DFT results

| Compound | Symmetry | System | Functional | Remark | Surface energy per unit area [J m-2] |
|---|---|---|---|---|---|
| Ti2PtCuAl2 (11-20) | P-6m2, no. 187 | 8.7 Å film | PBEsol | - | 1.93 |
| Y2ZrCo2 (100) | Immm, no. 71 | 5.6 Å film | PET-OMat-S (machine-learned potential) | - | 1.39 |
| W2B3 (100) | Imm2, no. 44 | 7.6 Å film | PET-OMAD-S (machine-learned potential) | - | 3.52 |
| TiVSi4 (001) | C2/m, no. 12 | 14.2 Å film | LDA | doubtful: it includes the strain energy of another functional's geometry | 1.67 |
| Zr2InAl (100) | I-4m2, no. 119 | 6.2 Å film | LDA | doubtful: it includes the strain energy of another functional's geometry | 1.82 |
| CaPdZn2Ge (100) | Imm2, no. 44 | 6.2 Å film | PBEsol | doubtful: the cell's symmetry or starting geometry may have kept it from a lower structure | 1.09 |
| TiSnS4 (110) | Imma, no. 74 | 5.0 Å film | WC | doubtful: it includes the strain energy of another functional's geometry | 0.35 |
| KLiS (11-20) | P63/mmc, no. 194 | 4.2 Å film | PBEsol | - | 0.45 |